Calculated properties

formula; system; functional; remark; result
a-SiO2 with 4.1 OH/nm²; "reaction O-H* + O-ZnCl* → (O)2Zn* + HCl (later ligand exchange; following O-H* + ZnCl2 → O-ZnCl* + HCl; the grafted Zn is bonded to one O and one OH of the surface), A = 1.45 nm² per surface cell"; r2SCAN+rVV10; "one patch of a glass that a learned potential made; the saddle may be that of another motion"; "TS distance between the H and Cl atoms that become bonded 1.29 Å; TS distance between the Zn and O atoms that become bonded 1.88 Å; d(O–H) at the TS (bond cleaved) 2.89 Å; d(Zn–Cl) at the TS (bond cleaved) 2.61 Å; lower bound on the imaginary mode frequency at the first-order saddle point 230 cm⁻¹"
dissociation step *RhCl(PF3)2 → *RhCl(PF3) + *PF3 on Zn/Rh(111) with 15.9 Zn atoms per nm² already on the surface; supercell area of 1.57 nm²; RPBE//rev-vdW-DF2; no saddle was found on the path; "apparent barrier along the proposed path, referenced to the gas-phase reactant -0.16 eV; coverage-induced shift of the proposed path's energy maximum (vs. clean surface, gas-phase reference) 1.24 eV"